First-principles data

clean (100) surface of TiN, reaction Si2H6 → SiH3* + SiH3* (dissociative adsorption), 1.16 nm² cell; r²SCAN+rVV10 (remark: not checked against measurements); adsorption energy before reaction, E(adsorbed) − E(separated): -1.03 eV; energy change on going from the separated reactants to the product: -0.99 eV
α-quartz SiO2(0001) surface with 9.7 geminal OH groups per nm², etch step (*O)SiF3 + PF5(g) → *OPF4 + SiF4(g) (PF5 breaking the last Si-O back bond; once the site has reacted with 1 HF), 1.44 nm² cell; r²SCAN+rVV10 (remark: not checked against measurements); E_ads = E(surface + reactant) − E(surface) − E(reactant): -0.34 eV; overall reaction energy at the best site identified (reactants and products both separated): 0.16 eV
clean Si(001)-2×1, reaction Si2H6(g) → Si2H5* + H* (dissociative adsorption; Si2H5 goes to the P atom and H to the Si atom) at the two atoms of one dimer (bare Si and bare P), 2.36 nm² cell; RPBE//r²SCAN+rVV10 (remark: not checked against measurements); adsorption energy before reaction, E(adsorbed) − E(separated): 0.12 eV; energy change on going from the separated reactants to the product: -0.86 eV
amorphous Si2N2O with 1.7 NH2, 3.4 OH and 3.4 NH per nm², etch step (*NH)2(*O)Si(OH) + H2O(g) → (*NH)(*O)Si(OH)2 + *NH2 (H2O breaking the Si-N back bond), at the Si that starts bonded to O at 1.62, O at 1.66, N at 1.70 and N at 1.73 Å, whose 1.73 Å bond breaks, 1.18 nm² cell; HSE06-D3(BJ)//r²SCAN+rVV10 (remark: not checked against measurements; one patch of a glass that a learned potential made; one site of one small amorphous model; the surface is metastable, as it has a lower form); E_ads = E(surface + reactant) − E(surface) − E(reactant): -0.71 eV; product energy relative to the separated reactants at the best site found: -0.89 eV
adsorbate-free c(4×4)β GaAs(001), reaction Zn(C2H5)2(g) → ZnC2H5* + C2H5* (dissociative adsorption) at the two atoms of one dimer (bare As and bare As), the dimer is the middle one of its block, 1.28 nm² cell; HSE06-D3(BJ)//r²SCAN+rVV10 (remark: not checked against measurements); adsorption energy before reaction, E(adsorbed) − E(separated): -0.77 eV
Si(100)-(2×1), with one H on each dimer atom, reaction Si-H* + SiH(NMe2)3 → Si-SiH(NMe2)2* + HNMe2 (ligand exchange on a hydrogen-ended surface), 1.18 nm² cell; rev-vdW-DF2//r²SCAN+rVV10 (remark: not checked against measurements); adsorption energy before reaction, E(adsorbed) − E(separated): -0.53 eV; energy of reaction between isolated reactants and isolated products: 0.08 eV; reaction energy excluding product desorption (separated reactants to adsorbed products): -0.23 eV; desorption energy of the gaseous product: 0.31 eV
bare Si(001)-2×1 surface with one Ge atom buried just below the reaction site, reaction AsH3(g) → AsH2* + H* (dissociative adsorption) at the two atoms of one dimer (bare Si and bare Si), 2.36 nm² cell; RPBE//r²SCAN+rVV10 (remark: not checked against measurements); adsorption energy before reaction, E(adsorbed) − E(separated): -0.45 eV; energy change on going from the separated reactants to the product: -1.87 eV
fluorinated β-Ga2O3(010) with 11.6 F/nm², ligand transfer F* + SnCl4 → Cl* + SnFCl3, which hands Cl to a top Ga atom (originally bonded to 3 F and 2 O), 1.37 nm² cell; rev-vdW-DF2//r²SCAN+rVV10 (remark: not checked against measurements; the surface is metastable, as it has a lower form); E_ads of the reactant prior to reaction (more negative = stronger binding): -1.07 eV; E_rxn, isolated reactants to isolated products: -0.05 eV; E(adsorbed products) − E(separated reactants): -1.11 eV; product desorption energy: 1.06 eV